Calculated properties

Crystal; Symmetry; Case; Functional; CQ(⁶⁹Ga) [MHz]; Voronoi spin population of the atom [electrons]
wurtzite GaN; P63mc, No. 186; germanium–manganese defect pair (Ge_Ga–Mn_Ga), charge 0, spin 5/2, about C1 symmetry, nucleus: Ga with 4 N at 1.91 to 1.96 Å, 3.18 Å from the atom with the most spin, the higher in isotropic coupling's size of 2 such; PBEsol on HSE06 geometries; -8.65; 0.011